{"formula": "a-Si3N4 with an areal density of 4.3 per nm² for NH2 and 4.3 per nm² for NH", "case": "reaction N-[C6H12BO2]* + Hf(NMe2)4 → N-Hf(NMe2)3* + [C6H12BO2]NMe2 (Hf(NMe2)4 = tetrakis(dimethylamido)hafnium) at a full inhibitor layer of pinacolborane (bound by HBpin + H* → BC6H12O2* + H2; 1.7 per nm²), 1.16 nm² cell", "xc": "r2SCAN+rVV10", "remark": "one patch of a glass that a learned potential made; the slab has a lower form", "Bader net atomic charge of the reacting B at the saddle point [e]": 2.30, "Bader net atomic charge of the reacting Hf at the saddle point [e]": 2.49}